Computed values

formula & space group & system & functional & result \\
\hline
AlGa$_2$PSb$_2$ & P3m1 & [1$\bar{1}$00] axis strained uniaxially by +0.75% & LDA & mean density of states in a window of roughly ±0.2 eV centred on E$_F$ 0.049 states/eV per atom \\
PdRuHf$_2$ & Fm$\bar{3}$m & - & vdW-DF & mean density of states in a window of roughly ±0.2 eV centred on E$_F$ 0.740 states/eV per atom; avg. Fermi velocity v$_F$ 4.668 10⁵ m/s \\